CsRbWO4 (I-4)
functional: PBEsol
wavenumber of the lowest-lying optical phonon at the Brillouin zone centre (negative if imaginary): 37.36 cm^-1
mean clamped-ion dielectric constant: 2.161
isotropically averaged refractive index n(λ → ∞): 1.470
birefringence Δn (n_e − n_o): 0.003

RePtSe2Te2 (P-3m1)
functional: rVV10
wavenumber of the lowest-lying optical phonon at the Brillouin zone centre (negative if imaginary): 29.46 cm^-1

TiRhCu4 (F-43m)
functional: SevenNet-l3i5 (machine-learned potential)
wavenumber of the lowest-lying optical phonon at the Brillouin zone centre (negative if imaginary): 84.67 cm^-1

WPS5 (C2/c)
functional: PET-MAD-S 1.6 (machine-learned potential)
wavenumber of the lowest-lying optical phonon at the Brillouin zone centre (negative if imaginary): 57.18 cm^-1

barium hexafluoroiridate(IV) (BaIrF6) (R-3m)
functional: SevenNet-0 (machine-learned potential)
wavenumber of the lowest-lying optical phonon at the Brillouin zone centre (negative if imaginary): -54.00 cm^-1

BeTiIrAl (F-43m)
functional: PBEsol
wavenumber of the lowest-lying optical phonon at the Brillouin zone centre (negative if imaginary): 198.6 cm^-1
birefringence Δn (n_e − n_o): 0.000

Sr2UZnO6 (Fm-3m)
functional: r²SCAN
wavenumber of the lowest-lying optical phonon at the Brillouin zone centre (negative if imaginary): -172.3 cm^-1

PdAgZnCd (F-43m)
functional: HSE06
wavenumber of the lowest-lying optical phonon at the Brillouin zone centre (negative if imaginary): 101.7 cm^-1

ordered Ga0.8Al0.2As (I-4), (001) in-plane biaxial strain of +1%
functional: MACE-MPA-0 (machine-learned potential)
wavenumber of the lowest-lying optical phonon at the Brillouin zone centre (negative if imaginary): 84.34 cm^-1

Hg3MgSTe3 (R3m)
functional: r²SCAN
wavenumber of the lowest-lying optical phonon at the Brillouin zone centre (negative if imaginary): 14.03 cm^-1

ordered Fe2In0.5Ga0.5N (P-6m2)
functional: MACE-MPA-0 (machine-learned potential)
wavenumber of the lowest-lying optical phonon at the Brillouin zone centre (negative if imaginary): 57.35 cm^-1

Ni5Ag3 (Pmm2)
functional: MACE-MPA-0 (machine-learned potential)
wavenumber of the lowest-lying optical phonon at the Brillouin zone centre (negative if imaginary): 56.62 cm^-1

ScMo2B6 (P6/mmm)
functional: SevenNet-l3i5 (machine-learned potential)
wavenumber of the lowest-lying optical phonon at the Brillouin zone centre (negative if imaginary): -53.60 cm^-1

Ta6Ni7 (R-3m)
functional: EAM (force field)
wavenumber of the lowest-lying optical phonon at the Brillouin zone centre (negative if imaginary): 51.72 cm^-1

C2Cl16Si6 (P-1), at 1.5 GPa
functional: HSE06+D3(BJ)
wavenumber of the lowest-lying optical phonon at the Brillouin zone centre (negative if imaginary): 34.62 cm^-1

B4N3P (Amm2)
functional: GFN1-xTB (tight binding)
wavenumber of the lowest-lying optical phonon at the Brillouin zone centre (negative if imaginary): 278.4 cm^-1

Gd2Pt5Si2 (P4/mmm)
functional: HSE06
wavenumber of the lowest-lying optical phonon at the Brillouin zone centre (negative if imaginary): 71.68 cm^-1

C3H6N8O (P2_1/c), at 2 GPa
functional: PET-OMat-S+D3(BJ) (machine-learned potential)
wavenumber of the lowest-lying optical phonon at the Brillouin zone centre (negative if imaginary): 42.61 cm^-1

KSrHgSb (P-43m)
functional: PET-OMat-S+D3(BJ) (machine-learned potential)
wavenumber of the lowest-lying optical phonon at the Brillouin zone centre (negative if imaginary): 30.60 cm^-1

Au8Zn2Tl (C2/m)
functional: PBEsol
wavenumber of the lowest-lying optical phonon at the Brillouin zone centre (negative if imaginary): 24.51 cm^-1

magnesium chloride (MgCl2), free-standing 2D crystal, in-plane ε_xx = ε_yy = +0.5%
functional: PET-MAD-S 1.6 (machine-learned potential)
wavenumber of the lowest-lying optical phonon at the Brillouin zone centre (negative if imaginary): 153.5 cm^-1

AuAl8 (I4/mmm)
functional: EAM (force field)
wavenumber of the lowest-lying optical phonon at the Brillouin zone centre (negative if imaginary): 90.22 cm^-1

C50H60N4S2 (P-1)
functional: r2SCAN+D3(BJ)
wavenumber of the lowest-lying optical phonon at the Brillouin zone centre (negative if imaginary): 26.96 cm^-1

RuPtGe2Si2 (R-3m)
functional: SevenNet-l3i5 (machine-learned potential)
wavenumber of the lowest-lying optical phonon at the Brillouin zone centre (negative if imaginary): 32.43 cm^-1

CoPtF6 (P-31c)
functional: PBEsol
wavenumber of the lowest-lying optical phonon at the Brillouin zone centre (negative if imaginary): 84.79 cm^-1

Ag5Zn3 (P2/m)
functional: MACE-MPA-0 (machine-learned potential)
wavenumber of the lowest-lying optical phonon at the Brillouin zone centre (negative if imaginary): 47.53 cm^-1

Pb3CdS4 (R-3m)
functional: PET-OMAD-S (machine-learned potential)
wavenumber of the lowest-lying optical phonon at the Brillouin zone centre (negative if imaginary): 39.71 cm^-1

CsClF (I4/mmm)
functional: PBEsol
wavenumber of the lowest-lying optical phonon at the Brillouin zone centre (negative if imaginary): 35.87 cm^-1
mean clamped-ion dielectric constant: 2.812
isotropically averaged refractive index n(λ → ∞): 1.677
birefringence Δn (n_e − n_o): 0.426

Ti6CrAl5 (P2/m)
functional: MACE-MPA-0 (machine-learned potential)
wavenumber of the lowest-lying optical phonon at the Brillouin zone centre (negative if imaginary): 106.8 cm^-1

hcp magnesium, (0001) in-plane biaxial strain of +3%
functional: EAM (force field)
wavenumber of the lowest-lying optical phonon at the Brillouin zone centre (negative if imaginary): 167.2 cm^-1

ordered In0.6Al0.4P0.2Sb0.8 (Cm)
functional: PBEsol
wavenumber of the lowest-lying optical phonon at the Brillouin zone centre (negative if imaginary): 35.10 cm^-1

Cs2HfF4I2 (I4/mmm)
functional: PET-MAD-S 1.6 (machine-learned potential)
wavenumber of the lowest-lying optical phonon at the Brillouin zone centre (negative if imaginary): -52.95 cm^-1